First-principles data

At the r²SCAN+rVV10 level, high-temperature tetragonal NiLa₂O₄ shows a net spin moment of 0.0 μ_B/atom. At the r2SCAN meta-GGA level, RuTlRbF₆ (space group F4̄3m, no. 216) (fixed KTlRuF₆ cell) shows a net spin moment of 0.2 μ_B/atom. According to HSE06 hybrid DFT, Li₂GeS₃ (lithium metathiogermanate) (space group Imm2, no. 44) has a calculated minimum direct energy gap of 2.409 eV and a median ħω of optical transitions of 7.438 eV. At the GGA-PBEsol level, BiIn₃O₇ (space group Cmcm, no. 63) shows a V/N of 13 Å^3/atom. According to TPSS, CsGeSb (space group P63mc) has a V/N of 37 Å^3/atom. At the SevenNet-0 (machine-learned potential) level, CoAgInSb (space group P2/m) shows a G_Hill of 20.88 GPa, a VRH-averaged elastic modulus E of 57.56 GPa, a νH of 0.379, a polycrystalline P-wave velocity of 3.608 km s⁻¹, a polycrystalline transverse sound velocity of 1.595 km s⁻¹ and a Debye characteristic temperature from elastic data of 196.1 K. At the rVV10 level, ZnPd₄Co (space group P4/mmm, no. 123) shows an elastic constant C13 of 145.0 GPa, an elastic constant C33 of 186.5 GPa, an elastic constant C44 of 85.32 GPa, a largest local spin magnetic moment μ_spin of 2.095 Bohr magnetons, a MAE per unit volume (positive for easy-axis anisotropy) of -0.473 MJ/m³ and an orbital contribution to the magnetic moment of the most magnetic element of 0.119 Bohr magnetons. According to HSE06 hybrid DFT, CrRuTlO₆ (space group P312, no. 149) (remark: doubtful) has a largest local spin magnetic moment μ_spin of 2.283 Bohr magnetons. According to MACE-MPA-0 (machine-learned potential), Ta₂Mg₂O₇ (space group Fd3̄m, no. 227) has a heat of formation of -2.9 eV per atom. According to PET-MAD-S 1.6 (machine-learned potential), InAl₂GaAs₂Bi₂ (space group Cm, no. 8) has a frequency of the lowest Γ-point optical mode (negative values denote imaginary frequencies) of 37.40 cm⁻¹. According to MACE-MPA-0 (machine-learned potential), AlNi₂AgTe₄ (space group I4̄2m, no. 121) has a bulk elastic modulus of 56 GPa. At the r2SCAN meta-GGA level, NiBa₃N₂O (space group P4/mmm, no. 123) shows a lattice parameter along the a axis of 4.047 Å, a c of 9.154 Å, a theoretical density of 5.701 g/cm^3 and a mean NN distance of 2.307 Å.